First-principles data

With harmonic transition-state theory on optB88-vdW//rev-vdW-DF2, we obtain for the reaction Al(CH3)(Cp)* → Al(CH3)* + (Cp)* on Al-terminated θ-CuAl2(001) (remark: the same calculation in rev-vdW-DF2 missed its lab check on barriers; a bond is so stretched that an adsorbate may be little more than its pieces) a log10 of the forward rate constant in s⁻¹ (200 °C) of 12.3, a log10 of the forward rate constant in s⁻¹ (300 °C) of 12.3 and a log10 of the forward rate constant in s⁻¹ (400 °C) of 12.3.
With harmonic transition-state theory on optB88-vdW//rev-vdW-DF2, we obtain for cleavage of SiICH3* into CH3* and SiI* on PtSi(011) terminated by Si (axis convention b < a < c) (remark: the same calculation in rev-vdW-DF2 missed its lab check on barriers) a log10 of the forward rate constant in s⁻¹ (200 °C) of 0.3, a log10 of the forward rate constant in s⁻¹ (300 °C) of 2.4, a log10 of the forward rate constant in s⁻¹ (400 °C) of 4.0 and a log10 of the backward rate constant in s⁻¹ (300 °C, per site at unit coverages) of -2.0.
Calculations on CHNC(CH3)NC* + O* -> CNC(CH3)NC* + OH* on Rh (111) with harmonic transition-state theory on r2SCAN+rVV10//rev-vdW-DF2 (remark: the same calculation in rev-vdW-DF2 missed its lab check on barriers; the slab's lower magnetic state isn't used) yield a log10 of the forward rate constant in s⁻¹ (200 °C, per site at unit coverages) of -1.2, a log10 of the forward rate constant in s⁻¹ (300 °C, per site at unit coverages) of 1.4, a log10 of the forward rate constant in s⁻¹ (400 °C, per site at unit coverages) of 3.2 and a log10 of the backward rate constant in s⁻¹ (300 °C, per site at unit coverages) of -0.8.
Calculations on CHCHCHCHCHC(a) → CHCCHCHCHC(a) + H(a) on the (110) face of CsCl-prototype RuSi terminated by both Ru and Si with harmonic transition-state theory on optB88-vdW//rev-vdW-DF2 (remark: the same calculation in rev-vdW-DF2 missed its lab check on barriers; the barrier may be too low, as DFT didn't follow the whole path) yield a log10 of the forward rate constant in s⁻¹ (200 °C) of 4.4, a log10 of the forward rate constant in s⁻¹ (300 °C) of 6.0, a log10 of the forward rate constant in s⁻¹ (400 °C) of 7.2 and a log10 of the backward rate constant in s⁻¹ (300 °C, per site at unit coverages) of 5.1.